Q: What does r²SCAN+rVV10 give for Li12Ag12Cu10Se3I32 in P2?
A: The volume per atom is 32.7 Å^3/atom.

Q: What does r²SCAN+rVV10 give for Nb<sub>4</sub>Tl<sub>2</sub>O<sub>11</sub> in C2?
A: The volume per atom is 15.2 Å^3/atom.

Task: estimate the r²SCAN+rVV10 result for InAgTlLiS<sub>4</sub> in I-4.
Answer: ρ<sub>calc</sub> 4.90 g/cm3, energy above the convex hull of competing phases 19 meV atom⁻¹ and E<sub>coh</sub> 3.42 eV per atom

Q: What does r²SCAN+rVV10 give for Zn<sub>3</sub>La<sub>5</sub>P<sub>3</sub>O<sub>5</sub>Br<sub>2</sub> (001) in P4/nmm?
A: The surface formation energy is 0.20 J m-2.